First-principles data

La3VO5(OH)3(12-1) slab in P2_1/m, no. 11, terminated by H (out of VOH), with O, H, O2H, O, VO (out of VOH) and La beneath, from the bulk band edges by r2SCAN+U => ionization potential 3.73 eV